Calculated properties

alpha-quartz silica (#154), defect pair of an Al atom occupying a Si lattice site and a C atom occupying an O lattice site (Al_Si–C_O), charge state +3, C1 symmetry; RPBE at r2SCAN's lattice (remark: the structure may be metastable in r2SCAN); bond length r(C–O) in the defect centre 1.126 Å